a-Si₃N₄ with 4.3 NH₂/nm² and 4.3 NH/nm², surface N atom (bonded to H and Si, and to O of the adsorbate; 0.6 Å below the adsorbate-free surface's top heavy atom) beside adsorbed atomic O, surface coverage 0.86 nm⁻² by HSE06 ΔSCF on r2SCAN+rVV10 geometries (remark: its lab check passed, but had no case like this; one small patch, and a learned potential made the glass; the surface is metastable, as it has a lower form; a bond of the surface opens; less sure, as electrons probably drifted into a level that the hole pulls down) → N 1s core-level binding energy (CLBE, from the surface's pre-adsorption vacuum level, aligned to one measured peak) 403.32 eV, N 1s chemical shift referenced to the substrate's own N 1s line 2.25 eV
α-cristobalite SiO₂(101) with 4.9 Q³ silanols/nm², N atom (in CH4Cl2HfN; bonded to H, C and Hf; accepting an H bond from O) of the adsorbed product of the step O-HfCl3* + MeNH2 → O-HfCl2(NHMe)* + HCl (earlier: HfCl4 binds at O-H and loses Cl as HCl), surface coverage 0.61 nm⁻² by PBEsol ΔSCF on r2SCAN+rVV10 geometries (remark: its lab check passed, but had no case like this; the product may have lower forms) → N 1s core-level binding energy (CLBE, from the surface's pre-adsorption vacuum level, aligned to one measured peak) 403.88 eV
amorphous HfO₂ with 6.7 OH groups/nm², N atom (in C8H25N4Zr; bonded to H, 2 C and Zr; donating an H bond to O) of reacted Zr(NMe2)4 (turned into C8H25N4Zr (with H from the slab, on Hf and O)), surface coverage 0.84 nm⁻² by r2SCAN ΔSCF on r2SCAN+rVV10 geometries (remark: its lab check passed, but had no case like this; one small patch, and a learned potential made the glass; other products may be lower) → N 1s core-level binding energy (CLBE, from the surface's pre-adsorption vacuum level, aligned to one measured peak) 404.27 eV
Ru(0001)-(2×2) with 0.25 ML of O in hcp sites, N atom (in C6H18N3Si; bonded to 2 C and Si; one of 3 alike) of reacted SiH(NMe2)3 (split into C6H18N3Si (on O) and H (on Ru)), surface coverage 0.99 nm⁻² by r2SCAN ΔSCF on r2SCAN+rVV10 geometries (remark: its lab check passed, but had no case like this; other products may be lower; the hole is probably overscreened in this small cell) → Fermi-referenced N 1s XPS binding energy calibrated to a single measured peak 398.90 eV